compound	system	functional	remark	thermochemical threshold at 0 K [eV]
electron-induced cleavage of a free Sc(NH$_{2}$)$_{3}$ molecule into neutral Sc(NH$_{2}$)$_{2}$, the NH$_{2}$⁺ fragment ion and 2 outgoing electrons	-	CCSD(T)//ωB97X-D3(BJ)	not checked against measurements	15.57
gas-phase ion-pair dissociation e⁻ + TeS$_{2}$ → TeS⁺ + S⁻ + e⁻	-	r2SCAN-D4//ωB97X-D3(BJ)	not checked against measurements	9.34
the gas-phase ion-pair formation e⁻ + BCl2(dmae) → BCl(dmae)⁺ + Cl⁻ + e⁻	dmae: 2-dimethylaminoethoxo	r2SCAN-D4//ωB97X-D3(BJ)	not checked against measurements	5.85
gas-phase dissociative ionization e⁻ + SiMe2(OMe) → SiMe2⁺ + OCH3 + 2 e⁻	-	r2SCAN-D4//ωB97X-D3(BJ)	not checked against measurements	11.33
electron-induced cleavage of a free ZrF$_{4}$(NH$_{3}$) molecule into neutral ZrF$_{4}$, the NH$_{3}$⁺ fragment ion and 2 outgoing electrons	-	PBE0-D3(BJ)//ωB97X-D3(BJ)	not checked against measurements	10.94
gas-phase dissociative electron attachment e⁻ + TaCl2(OMe) → TaCl2⁻ + OCH3	-	r2SCAN-D4//ωB97X-D3(BJ)	not checked against measurements; a ground state's spin is unsure	3.72
process TaO(OH)(g) + e⁻ → Ta(OH)(g) + O⁺(g) + 2e⁻	-	r2SCAN-D4//ωB97X-D3(BJ)	not checked against measurements	22.22
I-loss channel forming SnCl⁻ in DEA to gaseous SnClI	-	CCSD(T)//ωB97X-D3(BJ)	not checked against measurements	1.28
electron-impact cracking of BH$_{3}$(OH$_{2}$) gas to BH$_{2}$(OH$_{2}$)⁺ + H + 2e⁻	-	B2GP-PLYP-D3(BJ)//ωB97X-D3(BJ)	not checked against measurements	9.85
gas-phase dissociative electron attachment e⁻ + AlMe2(NHMe) → AlMe2 + NHMe⁻	-	ωB97M-V//ωB97X-D3(BJ)	not checked against measurements	4.03
dissociative electron ionisation of an isolated PtH molecule (products: Pt, H⁺, 2 e⁻)	-	r2SCAN-D4//ωB97X-D3(BJ)	not checked against measurements; a ground state's spin is unsure	17.14
gas-phase dissociative electron attachment e⁻ + Hf(NMe2)3(OEt) → Hf(NMe2)3 + OEt⁻	-	B2GP-PLYP-D3(BJ)//ωB97X-D3(BJ)	not checked against measurements	3.76
gas-phase dissociative ionization e⁻ + In(acac) → In + acac⁺ (rearranged) + 2 e⁻	acac: acetylacetonato	PBE0-D3(BJ)//ωB97X-D3(BJ)	not checked against measurements	12.15
electron-induced cleavage of a free Zr(OH)$_{2}$ molecule into neutral Zr(OH), the OH⁺ fragment ion and 2 outgoing electrons	-	B2GP-PLYP-D3(BJ)//ωB97X-D3(BJ)	not checked against measurements; a ground state's spin is unsure; spin-contaminated	18.40
electron-induced dipolar dissociation of gaseous C$_{2}$H$_{5}$I into H⁻ and rearranged CH$_{2}$ICH$_{2}$⁺	parent molecule: iodoethane	B2GP-PLYP-D3(BJ)//ωB97X-D3(BJ)	not checked against measurements	10.80
gas-phase ion-pair dissociation e⁻ + WF$_{3}$ → WF$_{2}$⁺ + F⁻ + e⁻	-	CCSD(T)//ωB97X-D3(BJ)	not checked against measurements; a ground state's spin is unsure	10.41
I-loss channel forming MoO$_{2}$⁻ in DEA to gaseous MoO$_{2}$I	-	ωB97M-V//ωB97X-D3(BJ)	not checked against measurements	0.98
the gas-phase dissociative ionization e⁻ + SnCl4(PMe3) → SnCl3(PMe3)⁺ + Cl + 2 e⁻	-	B2GP-PLYP-D3(BJ)//ωB97X-D3(BJ)	not checked against measurements	9.56
electron-induced cleavage of a free WO$_{2}$(OH) molecule into neutral WO$_{2}$, the OH⁺ fragment ion and 2 outgoing electrons	-	r2SCAN-D4//ωB97X-D3(BJ)	not checked against measurements	18.34
process e⁻ + CH$_{2}$FCHF$_{2}$ → CH$_{2}$FCHF⁻ + F (DEA, gas phase, product anion as loosely associated fragments)	parent molecule: 1,1,2-trifluoroethane	r2SCAN-D4//ωB97X-D3(BJ)	not checked against measurements	2.98
the gas-phase dissociative electron attachment e⁻ + NEtMe → C2H5⁻ + NMe	parent molecule: ethylmethylaminyl radical	B2GP-PLYP-D3(BJ)//ωB97X-D3(BJ)	not checked against measurements	3.35
the gas-phase ion-pair formation e⁻ + PtBr(CO) → PtBr⁻ + CO⁺ + e⁻	-	CCSD(T)//ωB97X-D3(BJ)	not checked against measurements; includes a large, rough spin-orbit shift	14.09
the gas-phase dissociative ionization e⁻ + RhF6 → RhF5⁺ + F + 2 e⁻	-	ωB97M-V//ωB97X-D3(BJ)	not checked against measurements	14.58
gas-phase dissociative ionization e⁻ + InMe2(AsH3) → InMe2 + AsH3⁺ + 2 e⁻	-	B2GP-PLYP-D3(BJ)//ωB97X-D3(BJ)	not checked against measurements	9.87